First-principles data

Formula	Symmetry	Case	Functional	Remark	Result
SiGe(100) surface	No. 119	film thickness: 3.9 Å, termination: H	DFT-r2SCAN	-	electron affinity (EA) 2.88 eV
Ag4SO	P-43m	-	PBE+U	-	electron effective mass 0.38 m₀
In2Ga2SSe3	P3m1	under -0.5% of biaxial strain in the (0001) plane	HSEsol	-	computed widest DOS gap near the Fermi level E_F 1.300 eV; computed ε(lowest unoccupied) − ε(highest occupied) 1.300 eV
Ta₃NbN₄O₄	No. 1	-	DFT-PBE	doubtful	hole conductivity effective mass (directional harmonic mean) 1.267 m₀
GeSSe	No. 156	ultrathin sheet, 2-layer	PBE+D3(BJ)	-	energy of cleavage 0.38 J m-2
CdZnNb₂O₇	No. 5	-	PET-OMat-S (machine-learned potential)	-	bulk modulus K 77 GPa
InGaAlN3	P3m1	C substituting for N (next to 1 Ga and 3 In), 1 in 18	HSE06+D3(BJ)	-	computed widest DOS gap near the Fermi level E_F 1.109 eV; computed ε(lowest unoccupied) − ε(highest occupied) 0.000 eV
Ti₅Co	No. 166	-	MEAM (force field)	doubtful: it relaxed to a cell whose proportions differ from the given one's by over 8%	volume per atom 16.1 Å³ per atom
In₂NP(11-20) surface	No. 156	7.6 Å thin film	DFT (LDA)	-	electron affinity (EA) 4.84 eV
In₆P₅As	No. 1	Si_P (site 4 of 5), 1 in every 10 substituted	DFT-PBE	-	computed ε(lowest unoccupied) − ε(highest occupied) 0.000 eV
SiO₂ (silica)	No. 152	Hᵢ×, calculated in a cell of 27 atoms	DFT (LDA)	-	total spin magnetic moment of the cell 1 Bohr magnetons; largest local spin magnetic moment μ_spin 0.074 Bohr magnetons
2H delafossite copper indium oxide(11-20) surface	-	8.4 Å thin film	MACE-MPA-0+D3(BJ) (machine-learned potential)	-	surface formation energy 1.13 J m-2